SCAN+rVV10 gives As substituting for S (site 2 of 3) in BeZn5S3Se3 (Cm) (1 in 9) (remark: doubtful: it includes the strain energy of another functional's geometry) a ΔE$_{sub}$ of 2.7 eV.
PBEsol gives Li on the In site in wurtzite InAs (1 in 18) a ΔE$_{sub}$ of 0.9 eV.
SCAN+rVV10 gives Sc on the Ta site in trirutile-type MgTa$_{2}$O$_{6}$ (1 in 8) (remark: doubtful: it includes the strain energy of another functional's geometry) a ΔE$_{sub}$ of 3.6 eV.
r2SCAN gives Rh on the Ga site (site 2 of 2) in CaGa$_{4}$O$_{7}$ (C2/c) (1 in 8) a ΔE$_{sub}$ of 5.6 eV.
HSE06 gives Sn on the Si site in LaMn$_{2}$BSi$_{2}$ (P4/mmm) (1 in 8) (remark: doubtful: it includes the strain energy of another functional's geometry) a ΔE$_{sub}$ of 0.9 eV.
PBEsol predicts that In on the Sn site (site 3 of 4) in La$_{3}$Ru$_{2}$Sn$_{7}$ (P2/m) (1 in 14) has a ΔE$_{sub}$ of 0.5 eV.
PET-OMAD-S (machine-learned potential) predicts that Zn on the Be site in wurtzite BeO (P6$_{3}$mc) (1 in 36) has a ΔE$_{sub}$ of 3.7 eV.
WC predicts that Pb substituting for In (8-fold site) in InAlAs2 (Amm2) (1 in 12) (remark: doubtful: it includes the strain energy of another functional's geometry) has a ΔE$_{sub}$ of 0.3 eV.